{"formula": "MnNi4Ga", "sg": "C2/m", "xc": "r²SCAN", "energy of formation [eV/atom]": -0.2}
{"formula": "CsTl2SbCl6", "sg": "R3, No. 146", "xc": "r²SCAN+rVV10", "energy of formation [eV/atom]": -1.4}
{"formula": "Ni7Sn3", "sg": "C2/m, No. 12", "xc": "r²SCAN", "energy of formation [eV/atom]": -0.1}
{"formula": "Rb2BaNpS4", "sg": "P2/m, No. 10", "xc": "r²SCAN+rVV10", "energy of formation [eV/atom]": -1.9}